DFT results

Task: estimate the PBEsol on rescaled r2SCAN geometries result for purple gold [Fm3̄m, no. 225] (remark: not checked against measurements).
Answer: bulk ballistic G/A along [101̄] (T = 300 K) 0.717 ×10¹⁵ S/m²

Task: estimate the DFT-r2SCAN result for palladium monosilicide [Pnma, no. 62] (remark: not checked against measurements).
Answer: bulk ballistic G/A along [001] (T = 300 K) 0.457 ×10¹⁵ S/m²